First-principles data

According to r2SCAN+rVV10, one NH3 molecule in Si36F8O68 model of FSG (SiOF) containing 7 atom % F (at one cell's bottleneck, in a ring of 10 Si and 10 O atoms, centred 2.28 Å from the nearest atom of the undisturbed glass, closest contact H to O 2.07 Å, at the transition state) (remark: the glass is a bond-switching model) has a harmonic wavenumber of the guest with the glass held still (7th highest mode) of 390 cm-1, a harmonic wavenumber of the guest with the glass held still (8th highest mode) of 340 cm-1, a harmonic wavenumber of the guest with the glass held still (9th highest mode) of 300 cm-1, a harmonic wavenumber of the guest with the glass held still (10th highest mode) of 200 cm-1 and a harmonic wavenumber of the guest with the glass held still (11th highest mode) of 150 cm-1.

According to r2SCAN+rVV10, one Ne atom in Al3O3N in non-crystalline form (at rest in the lowest-energy site of one cell, centered 2.51 Å from the nearest atom of the pristine glass, shortest contact Ne–O 2.61 Å) (remark: a learned potential made the glass) has a harmonic wavenumber of the guest with the glass held still (highest mode) of 210 cm-1, a harmonic wavenumber of the guest with the glass held still (2nd highest mode) of 150 cm-1 and a harmonic wavenumber of the guest with the glass held still (3rd highest mode) of 100 cm-1.